Computed values

We ran r2SCAN on Na₂HfF₆ (space group P2₁/c) and found that its density is 4.78 g/cm³, its energy above competing phases is 1 meV/atom and its cohesive energy is 5.19 eV/atom.

When GaGeSe (space group P-3m1) is calculated with r2SCAN+rVV10, the density is 5.10 g/cm³, the energy above competing phases is 15 meV/atom and the cohesive energy is 3.70 eV/atom.

In experiments on ScCuSi (TiNiSi type, Pnma), the density is 4.81 g/cm³ (X-ray density, X-ray diffraction). When ScCuSi (space group P6₃/mmc) is calculated with r2SCAN, the density is 4.77 g/cm³, the cohesive energy is 4.85 eV/atom and the states at Fermi level is 0.392 per eV per atom.

When YZrH₆ (space group Pm-3) is calculated with r2SCAN, the density is 4.92 g/cm³, the energy above competing phases is 102 meV/atom, the cohesive energy is 3.47 eV/atom and the states at Fermi level is 0.20 per eV per atom.

In experiments on KBH4 (Fm-3m), the density is 1.17 g/cm³. We ran r2SCAN on KBH₄ (space group R3m) and found that its density is 1.08 g/cm³, its energy above competing phases is 17 meV/atom and its cohesive energy is 3.17 eV/atom.

We ran r2SCAN+rVV10 on KBr3 (space group R-3m) and found that its density is 3.65 g/cm³ and its cohesive energy is 2.32 eV/atom.

We ran r2SCAN on CsMoN₂ (space group Fd-3m) and found that its density is 5.19 g/cm³, its energy above competing phases is 9 meV/atom, its cohesive energy is 4.55 eV/atom and its states at Fermi level is 0.34 per eV per atom.

We ran r2SCAN on La₄Th (space group R-3m) and found that its density is 7.26 g/cm³ and its cohesive energy is 4.32 eV/atom.

When AuSn₂P (space group R-3m) is calculated with r2SCAN+rVV10, the density is 8.86 g/cm³, the energy above competing phases is 16 meV/atom, the cohesive energy is 3.66 eV/atom and the states at Fermi level is 0.29 per eV per atom.

When CuAlO2 (R-3m) is measured, the density is 5.104 g/cm³ (rhombohedral, X-ray). We ran r2SCAN on delafossite CuAlO2 (space group R-3m) and found that its density is 5.14 g/cm³, its energy above competing phases is -27 meV/atom and its cohesive energy is 5.58 eV/atom.

When Ti2MoAl (space group Fm-3m) is calculated with r2SCAN, the density is 5.72 g/cm³, the energy above competing phases is 7 meV/atom, the cohesive energy is 5.00 eV/atom and the states at Fermi level is 0.74 per eV per atom.

We ran r2SCAN+rVV10 on SrAgSb (space group P6₃/mmc) and found that its density is 6.27 g/cm³, its energy above competing phases is -96 meV/atom and its cohesive energy is 3.51 eV/atom.